When the encounter complex for gas-phase conversion of MoHCl3 and BH3 into MoH2Cl2 and BH2Cl by ligand exchange (in the S = 1 spin state) is calculated with ωB97X-D3(BJ), the Mayer bond index of the additional H–B bond joining the two reactants is 0.73, the Hirshfeld charge of the first reactant fragment is 0.09 e and the sum of atomic spin populations over the first reactant is 1.94.
We ran ωB97X-D3(BJ) on the encounter complex for gas-phase conversion of ZrHF3 and BH3 into ZrH2F2 and BH2F by ligand exchange (singlet state) and found that its Mayer bond index of the additional H–B bond joining the two reactants is 0.73 and its Hirshfeld charge of the first reactant fragment is 0.14 e.
When the encounter complex for gas-phase conversion of HfH2Cl2 and BH3 into HfH3Cl and BH2Cl by ligand exchange (singlet state) is calculated with ωB97X-D3(BJ), the Mayer bond index of the additional H–B bond joining the two reactants is 0.66 and the Hirshfeld charge of the first reactant fragment is 0.13 e.